Calculated properties

crystal & space group & theory & magnetic moment [μB per atom] \\
\hline
NbMnIr₂ & P4/mmm & DFT-r2SCAN & 0.00 \\
W₂Fe₃Pt₄ & C2/m & DFT-r2SCAN & 0.78 \\
TlFe₂I₈ & C2/m & r2SCAN+U+rVV10 & 0.00 \\
SrInPuCl₆ & P-31c & r2SCAN+rVV10 & 0.56 \\
V2ZnGa & P4/mmm & DFT-r2SCAN & 0.00 \\
HfCrSi & Pnma & DFT-r2SCAN & 0.00 \\
LiMg₂HgF₈ & Cmmm & DFT-r2SCAN & 0.00 \\
Hf₂CoGa₃ & Cm & DFT-r2SCAN & 0.00 \\
NaTl₃VCl₆ & R-3m & r2SCAN+U+rVV10 & 0.00 \\
Bi-2201 (Sr₂Bi₂CuO₆) & Cccm & r2SCAN+U+rVV10 & 0.00 \\
K₃CeAc₂S₆ & C2/m & r2SCAN+rVV10 & 0.08 \\
Zr5Mn & Cmmm & DFT-r2SCAN & 0.00 \\
V₆GaSb & Amm2 & DFT-r2SCAN & 0.12 \\
CaRhIrO₆ & P-31c & DFT-r2SCAN & 0.00 \\
Tl3Bi2CrTe6 & C2/m & r2SCAN+rVV10 & 0.25 \\
La₃CrS₆ & Pnnm & DFT-r2SCAN & 0.30 \\